Relaxed structures from a DFT study of P on B's site at the As core of the 90° Shockley partial in BAs (F-43m)

They can include metastable forms and reference structures, such as a clean host or a free molecule. Learned potentials proposed many of the starting structures, and made any amorphous part.

The defect in the dipole's cell (As288B287P, charge +1), relaxed in r2SCAN:
576
Lattice="16.5858 -16.6472 0.0114 18.557 16.6472 -0.0169 0 0 13.5337" pbc="T T T"
As 17.332 -14.203 0.035
B 19.245 -13.495 0.032
As 13.283 -11.441 0.025
As 19.152 -11.424 0.021
B 15.236 -10.737 0.026
B 21.068 -10.708 0.012
As 9.277 -8.676 0.018
As 15.2 -8.654 0.017
As 21.032 -8.657 0.006
B 11.252 -7.962 0.005
B 17.157 -7.966 0.014
As 17.174 -5.888 0.011
B 24.901 -5.292 0.005
B 7.257 -5.17 0.013
B 13.26 -5.174 0.009
B 19.136 -5.203 0.004
As 24.916 -3.258 -0.002
As 30.611 -3.203 0.003
As 7.192 -3.077 0.007
As 13.339 -3.086 0.009
As 19.216 -3.128 0.002
B 26.83 -2.639 0.049
B 3.22 -2.43 0.03
B 15.351 -2.414 0.007
As 32.289 -0.38 0.045
As 15.569 -0.338 0.019
B 30.317 0.3 0
B 1.009 0.358 0.038
B 17.552 0.352 0
As 17.788 2.425 0.004
As 29.98 2.377 0.022
As 6.493 2.487 0.01
As 12.064 2.554 0.021
B 25.809 3.012 0.01
B 19.777 3.117 0
B 31.927 3.127 0.023
B 13.999 3.179 0.005
As 25.84 5.13 0.005
As 14.075 5.23 0.004
As 19.886 5.193 0.002
B 27.83 5.849 0.001
B 16.017 5.907 0.002
B 21.868 5.874 0.004
As 16.049 7.969 0.003
As 21.903 7.961 0.005
B 12.186 8.637 0.003
B 17.992 8.66 0.001
B 23.872 8.654 0.009
As 12.172 10.676 0.015
As 17.975 10.731 0.002
As 23.859 10.751 0.006
B 14.09 11.388 -0.006
B 19.914 11.431 0.005
As 19.842 13.507 0.008
B 15.919 14.182 0.013
As 3.003 -0.338 0.071
B 6.748 0.393 0.082
As 26.999 -0.635 0.194
B 11.604 0.57 0.295
B 9.951 0.564 0.994
As 29.144 -0.518 1.504
As 9.326 2.541 1.527
As 10.303 -3.005 1.592
B 7.362 5.964 1.642
As 14.413 -14.209 1.724
B 16.342 -13.497 1.728
As 16.24 -11.423 1.716
As 22.039 -11.398 1.694
B 12.257 -10.777 1.714
B 18.175 -10.729 1.711
As 12.235 -8.665 1.704
As 18.135 -8.657 1.705
As 23.925 -8.654 1.674
B 8.286 -7.962 1.71
B 14.21 -7.966 1.71
B 20.075 -7.963 1.699
B 25.868 -8.009 1.688
As 25.858 -5.984 1.692
As 14.227 -5.871 1.707
As 20.088 -5.899 1.696
As 8.289 -5.837 1.7
B 27.787 -5.327 1.73
B 16.208 -5.192 1.704
B 22.035 -5.223 1.688
B 10.278 -5.124 1.652
As 27.759 -3.306 1.747
As 22.099 -3.156 1.687
As 4.247 -3.103 1.724
As 16.29 -3.111 1.705
B 24.049 -2.501 1.689
B 29.634 -2.53 1.674
B 6.203 -2.365 1.734
B 12.383 -2.353 1.682
B 18.278 -2.426 1.695
As 18.472 -0.351 1.688
As 24.201 -0.413 1.663
B 20.471 0.34 1.664
B 14.691 0.366 1.723
B 33.278 0.352 1.7
As 26.722 2.295 1.736
As 14.897 2.443 1.699
As 20.736 2.41 1.684
As 3.644 2.455 1.716
B 28.841 2.988 1.687
B 16.858 3.128 1.697
B 22.772 3.074 1.683
B 5.522 3.194 1.692
B 11.178 3.305 1.682
As 28.821 5.135 1.697
As 16.962 5.201 1.694
As 22.853 5.165 1.691
As 11.203 5.31 1.688
B 24.854 5.832 1.708
B 13.141 5.937 1.692
B 18.924 5.892 1.693
As 13.155 7.975 1.696
As 18.964 7.968 1.694
As 24.874 7.954 1.701
B 15.085 8.664 1.694
B 20.922 8.662 1.696
As 15.066 10.723 1.691
As 20.91 10.746 1.698
B 16.995 11.414 1.694
B 22.865 11.456 1.699
As 16.928 13.479 1.687
B 18.84 14.197 1.697
As 18.656 16.292 1.699
As 12.727 -0.281 1.766
B 26.157 0.265 1.824
B 3.975 0.376 1.777
As 6.039 -0.266 1.872
As 9.847 -0.236 3.028
B 8.353 3.277 3.25
B 9.403 -2.298 3.293
B 23.297 0.294 3.344
P 30.447 0.297 3.285
As 8.33 5.3 3.312
As 17.342 -14.2 3.42
B 19.251 -13.488 3.416
As 13.3 -11.42 3.41
As 19.155 -11.421 3.404
B 15.252 -10.728 3.407
B 21.074 -10.719 3.393
As 9.275 -8.676 3.401
As 21.036 -8.662 3.389
As 15.207 -8.649 3.4
B 11.247 -7.951 3.391
B 17.163 -7.963 3.396
B 22.967 -7.98 3.372
As 17.178 -5.888 3.393
As 22.967 -5.94 3.378
As 11.255 -5.831 3.372
B 24.908 -5.312 3.378
B 13.249 -5.158 3.399
B 19.137 -5.201 3.388
B 7.307 -5.11 3.401
As 24.92 -3.29 3.379
As 30.629 -3.158 3.378
As 13.306 -3.061 3.406
As 19.217 -3.128 3.384
As 7.299 -2.973 3.397
B 3.205 -2.433 3.409
B 15.335 -2.406 3.402
B 21.178 -2.446 3.377
As 21.345 -0.371 3.366
As 2.989 -0.339 3.427
As 15.548 -0.331 3.437
B 1.018 0.359 3.413
B 11.788 0.396 3.442
B 17.554 0.354 3.404
As 17.793 2.427 3.388
As 23.707 2.355 3.401
As 12.026 2.483 3.37
As 6.471 2.557 3.399
As 29.964 2.56 3.407
B 25.807 2.997 3.446
B 13.974 3.144 3.387
B 19.784 3.116 3.379
B 31.967 3.148 3.403
As 25.838 5.122 3.422
As 14.062 5.211 3.383
As 19.89 5.196 3.382
B 27.831 5.844 3.398
B 16.01 5.894 3.384
B 21.875 5.878 3.382
B 10.252 5.97 3.372
As 10.25 7.996 3.379
As 16.044 7.96 3.383
As 21.912 7.971 3.384
B 12.195 8.645 3.39
B 17.989 8.654 3.386
B 23.888 8.673 3.389
As 12.185 10.682 3.4
As 17.974 10.725 3.387
As 23.886 10.785 3.387
B 14.099 11.414 3.383
B 19.911 11.426 3.389
As 19.836 13.503 3.391
B 15.978 14.148 3.399
B 26.828 -2.604 3.461
As 32.605 -0.423 3.463
As 26.602 -0.591 3.678
B 6.927 0.562 3.697
B 8.571 0.556 4.404
As 24.255 -0.549 4.923
As 9.191 2.522 4.928
As 10.291 -3.004 5.042
B 7.372 5.956 5.029
As 14.425 -14.208 5.124
B 16.351 -13.495 5.115
As 16.243 -11.422 5.104
As 22.039 -11.387 5.093
B 12.284 -10.74 5.101
B 18.178 -10.729 5.097
As 18.134 -8.658 5.09
As 23.934 -8.651 5.06
As 12.251 -8.645 5.085
B 8.284 -7.965 5.093
B 14.22 -7.955 5.09
B 20.074 -7.968 5.081
B 25.872 -7.985 5.079
As 25.868 -5.954 5.082
As 14.235 -5.868 5.085
As 20.083 -5.907 5.079
As 8.288 -5.843 5.089
B 27.807 -5.306 5.106
B 16.214 -5.191 5.084
B 22.027 -5.237 5.069
B 10.272 -5.125 5.069
As 27.79 -3.276 5.128
As 22.08 -3.186 5.067
As 4.228 -3.121 5.094
As 16.299 -3.114 5.083
B 24.02 -2.562 5.057
B 29.667 -2.525 5.089
B 6.163 -2.369 5.088
B 18.285 -2.424 5.077
B 12.335 -2.347 5.12
As 18.484 -0.349 5.085
B 20.46 0.346 5.062
B 3.856 0.373 5.137
B 14.573 0.372 5.142
As 26.975 2.347 5.14
As 14.882 2.442 5.087
As 20.724 2.417 5.074
As 3.642 2.463 5.099
B 16.854 3.123 5.078
B 22.743 3.097 5.072
B 28.934 3.114 5.137
B 5.527 3.215 5.096
B 11.129 3.177 5.057
As 11.176 5.237 5.059
As 16.96 5.2 5.076
As 22.843 5.179 5.077
As 28.871 5.202 5.096
B 13.12 5.903 5.074
B 18.924 5.887 5.075
B 24.841 5.855 5.091
As 13.145 7.954 5.078
As 18.963 7.964 5.077
As 24.869 7.964 5.083
B 15.082 8.647 5.071
B 20.922 8.655 5.078
As 15.07 10.707 5.07
As 20.907 10.738 5.079
B 17 11.405 5.085
B 22.858 11.443 5.079
As 16.942 13.471 5.097
B 18.856 14.196 5.094
As 18.722 16.297 5.127
As 29.48 -0.44 5.17
As 5.806 -0.286 5.18
As 12.495 -0.258 5.24
B 33.36 0.366 5.159
B 27.529 0.309 5.254
As 8.677 -0.266 6.409
B 9.138 -2.329 6.669
As 21.411 -0.375 6.72
B 23.447 0.3 6.678
As 23.738 2.368 6.734
B 8.349 3.256 6.661
As 8.322 5.284 6.715
B 10.25 5.947 6.747
As 17.347 -14.2 6.814
B 19.255 -13.49 6.804
As 13.29 -11.435 6.795
As 19.159 -11.418 6.79
B 15.243 -10.733 6.794
B 21.074 -10.7 6.78
As 9.277 -8.67 6.788
As 15.203 -8.65 6.785
As 21.04 -8.647 6.774
B 11.252 -7.959 6.774
B 17.16 -7.963 6.781
B 22.976 -7.963 6.755
As 11.268 -5.851 6.754
As 17.176 -5.886 6.778
As 22.982 -5.915 6.761
B 24.928 -5.261 6.773
B 7.256 -5.169 6.781
B 13.26 -5.173 6.777
B 19.138 -5.201 6.771
As 24.954 -3.211 6.775
As 30.647 -3.227 6.769
As 7.192 -3.077 6.775
As 13.339 -3.085 6.776
As 19.218 -3.126 6.769
B 26.899 -2.588 6.841
B 3.226 -2.43 6.805
B 15.35 -2.413 6.773
B 21.187 -2.446 6.756
As 32.387 -0.378 6.791
As 15.569 -0.338 6.786
B 30.443 0.317 6.772
B 17.551 0.353 6.766
As 17.788 2.426 6.77
As 30.005 2.386 6.805
As 6.494 2.488 6.778
As 12.064 2.554 6.787
B 25.813 3.014 6.784
B 19.777 3.118 6.766
B 31.949 3.134 6.798
B 13.999 3.179 6.771
As 25.841 5.134 6.773
As 14.075 5.23 6.77
As 19.885 5.194 6.769
B 16.017 5.907 6.767
B 21.868 5.875 6.771
B 27.829 5.856 6.782
As 10.249 7.978 6.752
As 16.05 7.97 6.768
As 21.903 7.961 6.773
B 12.19 8.637 6.771
B 17.994 8.657 6.771
B 23.872 8.654 6.776
As 12.18 10.676 6.783
As 17.979 10.726 6.777
As 23.859 10.751 6.773
B 14.103 11.372 6.76
B 19.918 11.429 6.776
As 19.848 13.505 6.786
B 15.949 14.174 6.774
As 3.023 -0.336 6.862
B 1.046 0.362 6.852
B 6.747 0.394 6.853
As 27.185 -0.591 7.113
B 11.604 0.57 7.061
B 9.952 0.564 7.76
As 29.48 -0.55 8.339
As 9.327 2.54 8.294
As 23.929 -8.649 8.44
B 10.278 -5.123 8.42
As 10.303 -3.005 8.359
B 12.383 -2.353 8.45
As 24.209 -0.407 8.418
B 20.47 0.341 8.427
B 22.772 3.075 8.45
B 11.179 3.304 8.449
B 7.365 5.967 8.409
As 14.414 -14.212 8.501
B 16.341 -13.498 8.497
As 16.238 -11.425 8.485
As 22.042 -11.396 8.462
B 12.254 -10.78 8.483
B 18.174 -10.729 8.479
As 12.234 -8.668 8.471
As 18.135 -8.656 8.472
B 8.286 -7.96 8.48
B 14.209 -7.967 8.477
B 20.076 -7.962 8.466
B 25.873 -8.005 8.454
As 25.868 -5.977 8.459
As 14.226 -5.872 8.474
As 20.09 -5.897 8.462
As 8.289 -5.836 8.467
B 27.8 -5.322 8.502
B 16.207 -5.193 8.47
B 22.038 -5.219 8.454
As 27.792 -3.296 8.536
As 22.101 -3.152 8.451
As 4.248 -3.105 8.496
As 16.289 -3.111 8.471
B 29.695 -2.578 8.46
B 24.053 -2.493 8.459
B 6.204 -2.365 8.504
B 18.276 -2.426 8.46
As 18.471 -0.351 8.454
As 12.727 -0.281 8.533
B 33.246 0.348 8.494
B 14.691 0.366 8.489
As 26.727 2.312 8.519
As 14.897 2.443 8.465
As 20.735 2.41 8.45
As 3.648 2.456 8.488
B 28.865 2.985 8.48
B 16.858 3.128 8.463
B 5.525 3.196 8.462
As 28.824 5.124 8.468
As 16.962 5.202 8.46
As 22.852 5.166 8.458
As 11.203 5.308 8.455
B 24.853 5.834 8.476
B 13.141 5.935 8.459
B 18.924 5.891 8.461
As 13.156 7.971 8.463
As 18.963 7.967 8.464
As 24.874 7.955 8.467
B 15.087 8.658 8.461
B 20.922 8.661 8.464
As 15.07 10.713 8.464
As 20.911 10.745 8.469
B 16.993 11.417 8.466
B 22.865 11.455 8.468
As 16.921 13.486 8.471
B 18.834 14.199 8.473
As 18.633 16.291 8.492
As 6.044 -0.266 8.647
B 26.17 0.283 8.631
B 3.984 0.377 8.559
As 9.847 -0.236 9.795
B 8.354 3.275 10.017
B 22.965 -7.983 10.138
As 22.964 -5.944 10.143
As 11.255 -5.833 10.139
B 24.905 -5.32 10.143
As 24.914 -3.301 10.142
As 19.213 -3.13 10.148
B 21.174 -2.447 10.14
B 9.404 -2.298 10.06
As 21.341 -0.371 10.129
As 32.276 -0.383 10.145
B 23.297 0.296 10.101
B 30.241 0.314 10.109
As 12.027 2.483 10.137
B 19.783 3.116 10.146
As 19.89 5.195 10.149
As 8.33 5.298 10.079
B 21.875 5.878 10.149
B 10.251 5.966 10.138
As 10.248 7.99 10.146
As 17.333 -14.203 10.19
B 19.245 -13.491 10.185
As 13.279 -11.447 10.174
As 19.151 -11.424 10.171
B 15.234 -10.742 10.173
B 21.071 -10.721 10.16
As 9.275 -8.68 10.167
As 15.2 -8.659 10.166
As 21.034 -8.665 10.155
B 11.246 -7.952 10.158
B 17.157 -7.969 10.162
As 17.175 -5.891 10.159
B 13.248 -5.159 10.166
B 19.134 -5.203 10.153
B 7.308 -5.11 10.169
As 30.627 -3.204 10.178
As 13.306 -3.062 10.173
As 7.3 -2.974 10.165
B 26.814 -2.598 10.23
B 3.199 -2.434 10.179
B 15.335 -2.407 10.168
As 2.974 -0.341 10.201
As 15.548 -0.331 10.203
B 0.993 0.356 10.189
B 11.789 0.396 10.209
B 17.554 0.353 10.17
As 17.792 2.427 10.154
As 23.705 2.359 10.169
As 29.963 2.386 10.155
As 6.473 2.556 10.167
B 25.803 3.01 10.222
B 13.975 3.143 10.154
B 31.924 3.119 10.161
As 25.835 5.128 10.189
As 14.062 5.21 10.151
B 27.831 5.841 10.164
B 16.01 5.893 10.152
As 16.044 7.959 10.153
As 21.912 7.97 10.152
B 12.192 8.635 10.157
B 17.987 8.656 10.155
B 23.887 8.672 10.156
As 12.181 10.667 10.172
As 17.969 10.729 10.158
As 23.887 10.784 10.155
B 14.094 11.386 10.159
B 19.907 11.427 10.158
As 19.828 13.503 10.162
B 15.93 14.181 10.157
As 26.5 -0.589 10.465
B 6.931 0.561 10.466
B 8.573 0.556 11.173
As 24.222 -0.57 11.691
As 9.193 2.522 11.695
As 23.93 -8.656 11.826
B 20.068 -7.975 11.847
B 25.868 -7.993 11.844
As 25.86 -5.965 11.849
As 20.077 -5.913 11.844
B 22.02 -5.246 11.835
B 10.272 -5.126 11.836
As 22.066 -3.194 11.829
As 16.299 -3.115 11.85
As 10.291 -3.005 11.809
B 24.004 -2.586 11.819
B 18.284 -2.426 11.843
As 29.438 -0.404 11.827
B 20.459 0.346 11.828
As 20.722 2.417 11.841
B 16.854 3.123 11.845
B 22.74 3.096 11.839
B 11.13 3.177 11.824
As 11.175 5.236 11.826
As 16.96 5.199 11.844
As 22.842 5.179 11.845
B 13.12 5.901 11.842
B 18.924 5.887 11.842
B 7.37 5.952 11.795
As 13.143 7.951 11.847
As 18.962 7.964 11.844
B 15.08 8.644 11.843
B 20.921 8.655 11.845
As 15.064 10.702 11.846
As 20.906 10.738 11.846
B 16.986 11.42 11.848
B 22.857 11.442 11.846
As 14.386 -14.219 11.878
B 16.323 -13.508 11.877
As 16.228 -11.433 11.867
As 22.036 -11.39 11.859
B 12.274 -10.75 11.863
B 18.167 -10.737 11.862
As 12.248 -8.653 11.85
As 18.128 -8.664 11.855
B 8.284 -7.966 11.859
B 14.216 -7.96 11.856
As 14.233 -5.871 11.851
As 8.289 -5.844 11.856
B 27.797 -5.312 11.868
B 16.213 -5.193 11.85
As 27.773 -3.284 11.891
As 4.227 -3.122 11.859
B 29.636 -2.499 11.852
B 6.162 -2.369 11.854
B 12.335 -2.347 11.887
As 5.805 -0.287 11.945
As 18.483 -0.35 11.85
B 33.192 0.342 11.871
B 3.855 0.373 11.898
B 14.573 0.372 11.909
As 26.965 2.346 11.899
As 14.882 2.442 11.854
As 3.64 2.461 11.865
B 28.937 3.088 11.865
B 5.526 3.213 11.862
As 28.87 5.175 11.851
B 24.84 5.857 11.859
As 24.868 7.964 11.851
As 16.911 13.494 11.854
B 18.831 14.2 11.855
As 18.618 16.291 11.858
As 12.495 -0.257 12.007
B 27.475 0.3 11.981
As 8.678 -0.266 13.175
B 9.139 -2.33 13.435
B 8.349 3.255 13.428
B 22.965 -7.977 13.521
As 11.268 -5.853 13.52
As 22.966 -5.936 13.527
B 21.185 -2.45 13.523
As 21.407 -0.378 13.486
B 23.443 0.301 13.452
As 23.735 2.367 13.5
As 8.32 5.282 13.482
B 10.248 5.945 13.514
As 10.246 7.976 13.519
